PET-OMat-S (machine-learned potential) predicts that Zn3InAlS6 (space group R3) (remark: without LO-TO splitting) has a highest zone-center phonon of 424 cm-1.
MACE-MPA-0 (machine-learned potential) gives Ca$_{2}$TiBiO$_{6}$ (space group R3) (remark: without LO-TO splitting) a highest zone-center phonon of 652 cm-1.